1. ordered In0.5Ga0.5P (#6), neutral gallium-on-indium antisite (GaIn) (site 1 of 3), 24-atom cell, from the pure elements: TPSS (remark: doubtful: it includes the strain energy of another functional's geometry) E_f -0.51 eV
2. B5P3As2 (R3m), neutral Li interstitial, 40-atom cell, from the pure elements: SevenNet-0+D3(BJ) (machine-learned potential) E_f 0.26 eV
3. IrRuO4 (#113), neutral vacant oxygen site (VO) (next to 2 Ir and 1 Ru), 24-atom cell, from the pure elements: r2SCAN meta-GGA E_f 3.70 eV
4. ordered Mg0.5Zn0.5Se (#156), neutral vacant magnesium site (VMg), 36-atom cell, from the pure elements: PET-OMat-S+D3(BJ) (machine-learned potential) E_f 4.54 eV
5. Mo3WS6Se2 (#187), neutral tungsten-on-molybdenum antisite (WMo) (site 1 of 2), 36-atom cell, from the pure elements: DFT-LDA (remark: doubtful: it includes the strain energy of another functional's geometry) E_f 0.16 eV
6. spinel Hf3N4, neutral vacant hafnium site (VHf) (6-fold site), 28-atom cell, N-rich: DFT (PBEsol) (remark: doubtful) E_f 7.58 eV
7. In3P2As (#156), neutral vacant arsenic site (VAs), 24-atom cell, from the pure elements: SevenNet-l3i5 (machine-learned potential) E_f 2.20 eV
8. spinel In2ZnO4, neutral vacant indium site (VIn), 28-atom cell, from the pure elements: DFT (PBEsol) E_f 8.13 eV
9. moissanite-6H (SiC), neutral carbon-on-silicon antisite (CSi) (site 3 of 3), 48-atom cell, C-rich: r2SCAN meta-GGA (remark: doubtful: it includes the strain energy of another functional's geometry) E_f 3.41 eV
10. PdBi (#194), neutral vacant bismuth site (VBi), 32-atom cell, Pd-rich: PET-MAD-S 1.6 (machine-learned potential) E_f 1.16 eV
11. Pt3PdSi4 (Pm), neutral Si vacancy (site 1 of 4), 32-atom cell, from the pure elements: WC (remark: doubtful: it includes the strain energy of another functional's geometry) E_f 1.16 eV
12. ordered Sn0.5Si0.5C (#186), neutral vacant tin site (VSn), 32-atom cell, from the pure elements: WC (remark: doubtful: it includes the strain energy of another functional's geometry) E_f 5.26 eV
13. AlZr2 (#140), neutral vacant aluminum site (VAl), under -0.8% of biaxial strain in the (001) plane, 24-atom cell, Zr-rich: DFT (PBEsol) E_f 1.34 eV
14. Al (Fm-3m), neutral Al interstitial, 27-atom cell, from the pure elements: DFT (PBE) E_f 3.99 eV
15. Ga4Te3Se (P3m1), neutral Ga-on-Te antisite (site 2 of 3), 32-atom cell, from the pure elements: r2SCAN+D3(BJ) E_f 2.26 eV
16. Ga6As5Sb (P1), neutral As vacancy (site 1 of 5), 24-atom cell, from the pure elements: SevenNet-l3i5 (machine-learned potential) E_f 2.49 eV
17. SrCaZr2Al8 (Cm), neutral Al interstitial, 36-atom cell, from the pure elements: DFT-LDA (remark: doubtful: it includes the strain energy of another functional's geometry) E_f 2.68 eV
18. Sn2RbAsBr2 (#187), neutral rubidium self-interstitial (Rb_i), 24-atom cell, from the pure elements: PET-OMat-S (machine-learned potential) E_f -0.47 eV
19. HfTiSi2O8 (Cmmm), neutral O vacancy (next to 1 Hf, 1 O and 2 Si), 24-atom cell, from the pure elements: SevenNet-l3i5 (machine-learned potential) E_f 4.30 eV
20. CrCuS2 (#160), neutral vacant copper site (VCu), 28-atom cell, from the pure elements: r2SCAN meta-GGA E_f 0.36 eV
21. TiMoSe2Te2 (P3m1), neutral Se-on-Mo antisite, 24-atom cell, from the pure elements: DFT-LDA (remark: doubtful: it includes the strain energy of another functional's geometry) E_f 3.63 eV
22. Nb2Li16N8O (#148), neutral fluorine in an interstitial position (F_i), 27-atom cell, from the pure elements: DFT-LDA (remark: doubtful: it includes the strain energy of another functional's geometry) E_f -2.98 eV
23. half-Heusler CoTaSb, neutral vacant antimony site (VSb), 24-atom cell, from the pure elements: DFT (PBE) E_f 0.78 eV
24. MoHfN2 (#187), neutral vacant hafnium site (VHf), 32-atom cell, from the pure elements: MS2 (remark: doubtful: it includes the strain energy of another functional's geometry) E_f 3.57 eV
25. ordered Sc0.5In0.5N (#166), neutral vacant nitrogen site (VN), 28-atom cell, from the pure elements: DFT (PBE) (remark: doubtful: it includes the strain energy of another functional's geometry) E_f 2.68 eV
26. Ge2Si5 (#8), neutral vacant germanium site (VGe) (site 3 of 4), 42-atom cell, Si-rich: MACE-MPA-0 (machine-learned potential) E_f 2.35 eV
27. W3Mo2 (I4/mmm), neutral H interstitial, 25-atom cell, W-rich: r2SCAN meta-GGA E_f 0.68 eV
28. AlCuTi2 (#47), neutral titanium-on-aluminum antisite (TiAl), 32-atom cell, from the pure elements: PET-MAD-S 1.6 (machine-learned potential) E_f 1.38 eV
29. Al3InPAs3 (Pm), neutral In-on-Al antisite (next to 4 As), 32-atom cell, from the pure elements: DFT (PBEsol) E_f 0.68 eV
30. LiZnSb (Cmc21), neutral Zn interstitial, 24-atom cell, from the pure elements: SevenNet-l3i5 (machine-learned potential) E_f 1.15 eV
31. Bi2Te3 (#166), neutral vacant bismuth site (VBi), under +1% of biaxial strain in the (0001) plane, 35-atom cell, Bi-rich: PBE+D3(BJ) (remark: doubtful) E_f 2.36 eV
32. galena (PbS) (#225), neutral vacant lead site (VPb), 32-atom cell, Pb-rich: PET-MAD-S 1.6 (machine-learned potential) E_f 2.12 eV